First-principles data

formula  functional  shortest Au-Au distance [Å]
the Σ15 (5-12)[11-2] symmetric tilt grain boundary in fcc Au  r²SCAN  2.70